{"compound": "monoclinic HfO2", "space_group": "P21/c", "system": "Sn on Hf's site next to W on Hf's site, charge +1, spin 1/2, about C1 symmetry, nucleus: O with 1 W at 2.01 Å and 2 Hf at 2.17 to 2.24 Å, 2.01 Å from the atom with the most spin", "method": "HSE06 hybrid DFT", "¹⁷O isotropic hyperfine coupling constant [MHz]": 0.44, "anisotropic ¹⁷O hyperfine coupling constant b (A∥ = a + 2b) [MHz]": -6.45, "CQ(¹⁷O) [MHz]": -3.13, "EFG asymmetry (Vxx − Vyy)/Vzz": 0.50, "Voronoi atomic spin population ρ [electrons]": 0.042, "atomic p spin population ρp (PAW sphere) [electrons]": 0.015}
{"compound": "theta-alumina", "system": "complex formed by Al-site Hf and an O vacancy (HfAl–VO), charge 0, spin 1/2, on the Al site with 6 O at a mean 1.93 Å and the O site with 3 Al at a mean 1.79 Å, about Cs symmetry, nucleus: O with 2 Al at 1.75 to 1.89 Å and 1 Hf at 2.07 Å, 2.07 Å from the atom with the most spin, mean of 2 alike", "method": "HSE06 hybrid DFT", "¹⁷O isotropic hyperfine coupling constant [MHz]": -2.14, "anisotropic ¹⁷O hyperfine coupling constant b (A∥ = a + 2b) [MHz]": -4.90, "Voronoi atomic spin population ρ [electrons]": 0.042, "atomic p spin population ρp (PAW sphere) [electrons]": 0.018}
{"compound": "magnesium oxide", "system": "complex formed by Mg-site Sc and an O vacancy (ScMg–VO), charge 0, spin 1/2, about C2v symmetry, nucleus: O with 5 Mg at 2.07 to 2.11 Å and 1 Sc at 2.25 Å, 2.25 Å from the atom with the most spin", "method": "DD-PBE0 on HSE06 geometries", "¹⁷O isotropic hyperfine coupling constant [MHz]": 0.44, "anisotropic ¹⁷O hyperfine coupling constant b (A∥ = a + 2b) [MHz]": -1.82, "CQ(¹⁷O) [MHz]": -0.34, "Voronoi atomic spin population ρ [electrons]": 0.019}
{"compound": "monoclinic ZrO2", "space_group": "P21/c", "system": "S on O's site, charge +3, spin 1/2, on the O site with 3 Zr at a mean 2.09 Å, about C1 symmetry, nucleus: O with 1 S at 1.64 Å and 3 Zr at 2.25 to 2.38 Å, 1.64 Å from the atom with the most spin", "method": "r2SCAN on HSE06 geometries", "remark": "this charge is never the stable one; in a test radical the isotropic part was over 25% off the all-electron value", "¹⁷O isotropic hyperfine coupling constant [MHz]": -20.2, "anisotropic ¹⁷O hyperfine coupling constant b (A∥ = a + 2b) [MHz]": -19.1}
{"compound": "β-gallium oxide", "system": "complex formed by Ga-site Li and Ga-site Zr (LiGa–ZrGa), charge +1, spin 1, on the Ga site with 4 O at a mean 1.84 Å and the Ga site with 6 O at a mean 2.00 Å, about C1 symmetry, nucleus: O with 1 Li at 1.95 Å and 2 Ga at 2.01 to 2.02 Å, with the most spin", "method": "r2SCAN on HSE06 geometries", "remark": "in a test radical the isotropic part was over 25% off the all-electron value", "¹⁷O isotropic hyperfine coupling constant [MHz]": -49.9, "anisotropic ¹⁷O hyperfine coupling constant b (A∥ = a + 2b) [MHz]": -62.8}